## non-crystalline Sb₂₃Se₇₇
r2SCAN+rVV10 results
remark: a learned potential made the glass
mass per unit volume: 4.883 g/cm^3
Young's modulus E: 17.9 GPa
average distance between bonded atoms: 2.552 Å
E_form: -0.0519 eV per atom

## a-Co₇₈Nb₁₅P₇
r2SCAN results
remark: a learned potential made the glass
mass per unit volume: 8.660 g/cm^3
mean coordination: 12.4
average distance between bonded atoms: 2.567 Å
E_form: -0.00899 eV per atom

## amorphous Al60Hf31Ta9 oxide
r2SCAN+rVV10 results
remark: a learned potential made the glass
mass per unit volume: 6.056 g/cm^3
Young's modulus E: 148 GPa
average cation coordination number: 5.31
average distance between bonded atoms: 1.941 Å
E_form: -3.36 eV per atom

## non-crystalline In₀.₆₅Sn₀.₂₄Zn₀.₁₁O₁.₅₆₅
r2SCAN+rVV10 results
remark: a learned potential made the glass
mass per unit volume: 6.725 g/cm^3
Young's modulus E: 116 GPa
average cation coordination number: 5.60
average distance between bonded atoms: 2.125 Å
E_form: -1.76 eV per atom